Computed values

crystal & symmetry & case & method & remark & result \\
\hline
K2NiF4-type barium orthostannate(001) slab & - & - & DFT (r2SCAN) & - & depth of the conduction band minimum below the vacuum level in semilocal DFT 0.57 eV; E_vac − E_VBM (semilocal DFT) 4.02 eV \\
As₄Cd₂GeSn & I4̄ & - & r²SCAN+rVV10 & - & A({001})/A_total from the Wulff construction 0.2 % \\
anti-Ruddlesden–Popper Ca4As2O & I4/mmm & Ge on As's site & the study of a defect (r²SCAN, against HSE06's band edges, with one trapped carrier's self-interaction removed) & - & ΔHf of the defect at EF = E_VBM + Eg/2 in its most favorable growth limit 0.56 eV \\
α-protactinium & - & non-spin-polarized & DFT (r2SCAN) & - & formation energy 0.00 eV atom⁻¹ \\
AgAl₄Cu₃Se₈ & P1 & - & a search for surface states (r²SCAN+rVV10) & may differ on a face or cut of like energy & calculated surface electronic gap from a semilocal exchange-correlation functional 1.47 eV \\
AuNZr₃ & Cmcm & - & DFT (r2SCAN) & - & formation energy -1.15 eV atom⁻¹ \\
NaO₆SbTi₂ & P4mm & - & DFT (r2SCAN) & - & calculated lowest direct bandgap 3.21 eV \\
Ba24Sn7SiO40 & I-4m2 & - & hybrid DFT (HSE06) & - & mean atomic volume 18.3 Å³ per atom \\